First-principles data

We ran mBEEF on BaSr4Mg in P4/mmm, tetragonal and found that its density of states within about 0.4 eV of the Fermi level is 1.176 states/eV per atom.

We ran WC on fcc Pt and found that its density of states within about 0.4 eV of the Fermi level is 1.514 states/eV per atom.

We ran HSE06 on MoIr2Zn in Cmmm, orthorhombic and found that its density of states within about 0.4 eV of the Fermi level is 0.376 states/eV per atom.

When ZrMo2N3 in P4/nmm, tetragonal is calculated with PBEsol, the density of states within about 0.4 eV of the Fermi level is 0.526 states/eV per atom.

When SrCdAl4 in Cmmm, orthorhombic is calculated with HISS, the density of states within about 0.4 eV of the Fermi level is 0.343 states/eV per atom.

We ran HSE06 on Sc6NiRu2Ir3 in C2/m, monoclinic (+3% axial strain along [010] at fixed cross-section) and found that its density of states within about 0.4 eV of the Fermi level is 0.287 states/eV per atom, its energy relative to the unstrained cell is 12.56 meV/atom and its uniaxial stress, positive in tension is 7.991 GPa.

We ran SCAN on B3N2Sb in P-4m2, tetragonal and found that its density of states within about 0.4 eV of the Fermi level is 0.176 states/eV per atom.

When BaSr2FeO5 in Immm is calculated with PBEsol, the density of states within about 0.4 eV of the Fermi level is 0.330 states/eV per atom and the spin polarisation near the Fermi level is -82.97 %.

When TaNb2N3 in P31m, trigonal (lattice fixed to that of TaW2N3) is calculated with r²SCAN+SOC, the density of states within about 0.4 eV of the Fermi level is 0.294 states/eV per atom.

We ran r²SCAN-L on RhPt5 in P2/m, monoclinic and found that its density of states within about 0.4 eV of the Fermi level is 1.626 states/eV per atom.

When La6As2PSb3 in C2/m, monoclinic is calculated with LDA, the density of states within about 0.4 eV of the Fermi level is 0.234 states/eV per atom.

We ran HSE06 on Zn7S5SeTe in R3m and found that its density of states within about 0.4 eV of the Fermi level is 0.098 states/eV per atom.

When K2InLiTeSe in I212121 (on the lattice of K2NaLiTeSe) is calculated with r2SCAN, the density of states within about 0.4 eV of the Fermi level is 0.154 states/eV per atom.

We ran PBEsol+SOC on OsInO4 in P2_1/c, monoclinic and found that its density of states within about 0.4 eV of the Fermi level is 0.539 states/eV per atom, its largest spin moment on one atom is 0.166 μB and its largest orbital moment on one atom, in size is 0.008 μB.

When SnGeSi4 in P3m1 is calculated with SCAN+rVV10, the density of states within about 0.4 eV of the Fermi level is 0.071 states/eV per atom.

When Ti2CB in P-3m1, trigonal is calculated with HSE06, the density of states within about 0.4 eV of the Fermi level is 0.280 states/eV per atom.